* MoO6TaTh (#14): r²SCAN+U+rVV10 density 8.59 g/cm³, signed distance to the hull of all other phases (positive above) 25 meV atom⁻¹